First-principles data

[SCAN] rhombohedral ordered Si3.5Ge1.5C2 (R3m): density of states within about 0.4 eV of the Fermi level = 0.240 states/eV per atom
[DFT-LDA] monoclinic CNi2S2Te (P2_1): density of states within about 0.4 eV of the Fermi level = 0.558 states/eV per atom
[DFT (PBEsol)] rhombohedral CSi6 (R3m), -0.75% uniaxial strain along [11-20]: density of states within about 0.4 eV of the Fermi level = 0.117 states/eV per atom, energy relative to the unstrained cell = 0.381 meV/atom, uniaxial stress, positive in tension = -0.942 GPa
[PBE+D3(BJ)] Re2WTaTe8 (Pm): density of states within about 0.4 eV of the Fermi level = 0.433 states/eV per atom